Simulation summary

## C_Si near the 4H-SiC(1-100)/SiO2 interface, z = 0.3 Å into a-SiO2 (z = 0 at interface 1), bonding neighbors: 1 C, 3 O
HISS results
remark: one site in one model; one charge is only metastable; involves a charge that breaks a bond of the interface's own; the same calculation in HSE06 missed its lab check
transition level above valence band of 4H-SiC (0/-1): 4.43 eV